DFT results

Compound & Space group & System & Method & Remark & Result \\
\hline
wurtzite AlN & - & O-for-N substitution (O$_{\mathrm{N}}$), q = +1 & r2SCAN & such values missed their lab check & initial-state N 1s binding-energy shift from the perfect crystal (mean over 3 atoms 3.0 Å from the defect's centre) 0.60 eV; initial-state N 1s binding-energy shift from the perfect crystal (mean over 8 atoms 3.1 Å from the defect's centre) 0.59 eV \\
β-Si3N4 & P63/m & C on N's site next to C on Si's site, charge +1, on the N site with 3 Si at 1.73 Å & r2SCAN & such values missed their lab check & initial-state N 1s binding-energy shift from the perfect crystal (one atom 3.5 Å from the defect's centre) 0.40 eV; initial-state N 1s binding-energy shift from the perfect crystal (one atom 3.7 Å from the defect's centre) 0.50 eV; initial-state N 1s binding-energy shift from the perfect crystal (one atom 4.2 Å from the defect's centre) 0.77 eV \\
sinoite (Si$_{2}$N$_{2}$O) & - & pair made of a B-for-Si substitution and a F-for-O substitution (B$_{\mathrm{Si}}$–F$_{\mathrm{O}}$), q = 0 & r2SCAN & such values missed their lab check & initial-state N 1s binding-energy shift from the perfect crystal (one atom 1.9 Å from the defect's centre) 0.13 eV; initial-state N 1s binding-energy shift from the perfect crystal (mean over 2 atoms 2.0 Å from the defect's centre) -0.01 eV; initial-state N 1s binding-energy shift from the perfect crystal (one atom 3.2 Å from the defect's centre) -0.13 eV; initial-state N 1s binding-energy shift from the perfect crystal (one atom 3.4 Å from the defect's centre) -0.13 eV; initial-state N 1s binding-energy shift from the perfect crystal (mean over 2 atoms 3.5 Å from the defect's centre) 0.07 eV; initial-state N 1s binding-energy shift from the perfect crystal (one atom 3.8 Å from the defect's centre, the lower in value of 2 sorts there) -0.11 eV \\
wurtzite GaN & P63mc & interstitial H, charge -1 & r2SCAN & such values missed their lab check & initial-state N 1s binding-energy shift from the perfect crystal (mean over 3 atoms 2.3 Å from the defect's centre) -0.54 eV; initial-state N 1s binding-energy shift from the perfect crystal (mean over 3 atoms 2.4 Å from the defect's centre) -0.78 eV \\